1. Pr(HCO2)3 (R3m, #160): r2SCAN compression modulus 81 GPa
2. MgNbRuIn (F-43m): r2SCAN compression modulus 152 GPa
3. CsAg3SeS (P3m1): r2SCAN+rVV10 compression modulus 15 GPa
4. C14H20N2NaO2P (Cc, #9): r2SCAN+rVV10 compression modulus 10 GPa
5. Y2IrAuC (P4/mmm, #123): r2SCAN compression modulus 131 GPa
6. Ba2RhPtSn4 (Amm2, #38): r2SCAN compression modulus 59 GPa
7. Sr2GaSbSe5 (Cmc21): r2SCAN+rVV10 compression modulus 45 GPa
8. La3PS6 (Cmc21): r2SCAN+rVV10 compression modulus 48 GPa